DFT results

HSE06 predicts that a regular Si-Si bond with added 2 H near the interface of SiO2 on Si0.75Ge0.25(001) strained to Si (1.6 Å into the Si0.75Ge0.25 from interface 1) (remark: one site in one model; shallow levels aren't counted; includes a wider rearrangement of the stack; its depth differs with its charge) has a defect charge q stable over the whole Si0.75Ge0.25 bandgap of 0.00 e.